Calculated properties

r2SCAN run on Cl segregant at the Ti-terminated Rh(111)/TiN(111) coincidence interface, substituting on the most open Rh site, one solute atom per 1.00 nm², matched at 16:13 surface cells, rotated by 13.9°, TiN strained by -0.4% and -0.4% (remark: not checked against measurements; an idealized interface, with no sites tried inside the TiN) finished: segregation energy from a substitutional site in bulk Rh (negative if bound) = -0.65 eV
PBEsol run on Sc-doped Σ11 (113)[1-10] symmetric tilt grain boundary in fcc Rh, one solute atom per 0.84 nm² (remark: the same calculation in r2SCAN missed its lab check) finished: segregation energy from a substitutional site in bulk Rh (negative if bound) (most stable site) = -0.27 eV
RPBE run on Si at the Rh/TaN coincidence phase boundary, (111) plane of Rh against the N-terminated (0001) plane of WC-type TaN, one solute atom per 1.00 nm², matched at 16:13 surface cells, rotated by 13.9°, TaN strained by 1.5% and 1.5% (remark: not checked against measurements; an idealized interface, with no sites tried inside the TaN) finished: segregation energy from a substitutional site in bulk Rh (negative if bound) (most stable site) = -0.30 eV
r2SCAN run on Mn at the Rh(111)‖3C-SiC(111) coincidence interface, SiC being Si-terminated, substituting on the most open Rh site, one solute atom per 0.75 nm², matched at 4:3 surface cells, rotated by 30°, SiC strained by 0.7% and 0.7% (remark: not checked against measurements; an idealized interface, with no sites tried inside the SiC) finished: segregation energy from a substitutional site in bulk Rh (negative if bound) = 0.41 eV
r2SCAN run on chlorine at the coincidence-lattice interface of rhodium (111) with the oxygen-terminated (0001) face of α-quartz SiO₂, one solute atom per 0.81 nm², matched at 13:4 surface cells, rotated by 13.9°, SiO2 strained by -1.5% and -1.5% (remark: not checked against measurements; an idealized interface, with no sites tried inside the SiO2; a lower, rearranged form isn't counted) finished: segregation energy from a substitutional site in bulk Rh (negative if bound) (most stable site) = -3.00 eV
r2SCAN run on S at the Rh(111)/β-Si₃N₄(0001) coincidence interface, most stable interstitial site, one solute atom per 1.56 nm², matched at 25:3 surface cells, rotated by 30°, Si3N4 strained by 2% and 2% (remark: not checked against measurements; an idealized interface, with no sites tried inside the Si3N4) finished: segregation energy from a substitutional site in bulk Rh (negative if bound) = -0.76 eV
RPBE run on Rh(111)/Ru(0001) (coherent interface, interfacial solute: Si), one solute atom per 0.75 nm², matched at 1:1 surface cells, rotated by 0°, Ru strained by -0.6% and -0.6% (remark: not checked against measurements; an idealized interface, with no sites tried inside the Ru) finished: segregation energy from a substitutional site in bulk Rh (negative if bound) (most stable site) = 0.04 eV
RPBE run on interfacial Ti in the Rh(111)/Al₂O₃(0001) coincidence interface (alpha polymorph of Al₂O₃, Al-terminated), one solute atom per 0.75 nm², matched at 3:1 surface cells, rotated by 30°, Al2O3 strained by -2.2% and -2.2% (remark: not checked against measurements; an idealized interface, with no sites tried inside the Al2O3; the cell's two interfaces act on each other across the thin layer) finished: segregation energy from a substitutional site in bulk Rh (negative if bound) (most stable site) = -0.38 eV